Simulation summary

Formula  Functional  Remark  Result
an adatom of Al on free-standing monolayer 2H-WSe2  DFT-HSE06  -  ground-state charge for electron chemical potential at midgap 1 e; highest thermodynamically stable charge state 1 e; minimum stable charge state 0.00 e
Ba on Mo's site in free-standing monolayer 2H-MoS2  r2SCAN+rVV10  a further charge may be stable  ground-state charge for electron chemical potential at midgap 0.00 e
an adatom of W on free-standing monolayer WS2 (2H) under 2% biaxial compression  rev-vdW-DF2  -  ground-state charge for electron chemical potential at midgap 0.00 e